First-principles data

## alpha-cristobalite SiO2 (101) surface carrying 4.9 × 10¹⁴ single silanols/cm², band of the O-H stretch of hydrogen-bonded OH bonded to Si (one mode per cell) at the reacting site before the step O-HfCl3* + H2S → O-HfCl2(SH)* + HCl (earlier: HfCl4 binds at O-H and loses Cl as HCl), cell covering 1.6 square nanometres
r²SCAN+rVV10 results
average bond length for the stretching mode: 0.969 angstrom
Cartesian force constant of the bonded pair projected onto the bond axis: 45.3 eV/Å²
hydrogen-bonded H···Cl separation: 2.26 angstrom